orthorhombic ordered TaW<sub>0.5</sub>Mo<sub>1.5</sub> in Amm2, #38 was studied in GGA-PBE, where its lattice constant a equals 3.206 Å, its lattice constant b equals 4.589 Å, its lattice constant c equals 13.51 Å, its density equals 13.94 g/cm³, its mean distance to the nearest neighbour equals 2.733 Å and its shortest distance between two atoms equals 2.701 Å.
A (110) film of NiFe (about 10 Å thick, with Mn for the outermost Fe) was studied in GGA-PBEsol, where its density of states within about 0.2 eV of the Fermi level equals 0.822 states/eV per atom and its largest spin moment on one atom equals 3.708 μB.
Within HSE06@PBE, an isolated sheet of tetragonal CdPb<sub>3</sub>O<sub>4</sub> in P4mm, #99 (2 layers) (remark: doubtful) is found to have an electron affinity of 2.6 eV.
Within PBE+D3(BJ), monoclinic ZrTaS<sub>4</sub> in P2/m, #10 is found to have a lattice constant a of 5.744 Å, a lattice constant b of 3.456 Å, a lattice constant c of 6.023 Å, a density of 5.561 g/cm³, a mean distance to the nearest neighbour of 2.483 Å and a β of the conventional cell of 90.31 °.
An isolated sheet of 1T-TaS<sub>2</sub> (1 layer) was studied in rev-vdW-DF2, where its cleavage energy equals 0.4 J/m2.
The (1 0 0) surface of orthorhombic TiSiO<sub>4</sub> in Cmmm, #65 (12.5 Å film) was studied in MACE-MPA-0 (machine-learned potential), where its surface energy equals 0.6 J/m2.
The (101̄0) surface of InScF₆ in R3̄ (8.1 Å thick film) was studied in GGA-PBEsol (remark: doubtful: the cells may differ in a second way, such as a distortion that only some of them made, so their differences needn't come from the stated change), where its distance between the film's outermost nuclei equals 9.763 Å.
As measured, PdSi (Pnma) has a formation enthalpy of -54 kJ/mol, or -0.28 eV/atom. Within GGA-PBE, MnP-type PdSi in Pnma, #62 (remark: doubtful: it includes the strain energy of another functional's geometry) is found to have an energy of formation of -0.5 eV/atom.